Computed values

Compound, Symmetry, Method, Result
VMo3Ru4, P-6m2, PBEsol, density 10.97 g/cm³; mean distance to the nearest neighbour 2.671 Å; lattice constant a 2.735 Å; lattice constant c 17.36 Å; mean distance from the V site to its 12 nearest neighbours 2.671 Å
Sc2HfNbGe2, P-4m2, r2SCAN, density 7.101 g/cm³; mean distance to the nearest neighbour 2.831 Å; lattice constant a 3.991 Å; lattice constant c 7.437 Å; mean distance from the Hf site to its 8 nearest neighbours 2.831 Å
Sr3Sc2O5Se, P4/mmm, r2SCAN, density 4.652 g/cm³; mean distance to the nearest neighbour 2.317 Å; lattice constant a 4.089 Å; lattice constant c 10.92 Å; mean distance from the Se site to its 22 nearest neighbours 3.680 Å
Ag9Au, P4/mmm, r2SCAN, density 11.21 g/cm³; mean distance to the nearest neighbour 2.878 Å; lattice constant a 2.878 Å; lattice constant c 20.89 Å; mean distance from the Au site to its 12 nearest neighbours 2.910 Å